* amorphous SiO2 with 4.1 OH/nm², reaction CH3O3S* + H2O → MeSO3H + OH* at a full inhibitor layer of methanesulfonic acid (bound by MeSO3H + OH* → CH3SO3* + H2O; 3.4 per nm²), 10 Pa gas pressure, 1.45 nm² cell: transition-state theory on rev-vdW-DF2//r²SCAN+rVV10 (remark: r2SCAN+rVV10 missed its lab check on layers' densities and losses; one patch of a glass that a learned potential made; the slab has a lower form) Arrhenius activation energy of the reaction from the adsorbed state (250 °C) 0.88 eV, log10 of the rate constant of the reaction from the adsorbed state in s⁻¹ (250 °C) 2.1, log10 of the reverse rate constant in s⁻¹ (250 °C) 6.8, log10 of the reaction probability per collision (250 °C) -9.1